r2SCAN gives ZrRuP [Pnma] (r2SCAN structure, axes b < a < c) a ballistic conductance per area (across the (111) plane) of 0.424 ×10¹⁵ S/m². PBEsol predicts that LaCoGe3 [I4mm] (r2SCAN structure) has a ballistic conductance per area (across the (001) plane) of 0.372 ×10¹⁵ S/m², a ballistic conductance per area (across the (100) plane) of 0.346 ×10¹⁵ S/m², a ballistic conductance per area (across the (110) plane) of 0.343 ×10¹⁵ S/m², a ballistic conductance per area (across the (101) plane) of 0.364 ×10¹⁵ S/m² and a ballistic conductance per area (across the (111) plane) of 0.353 ×10¹⁵ S/m².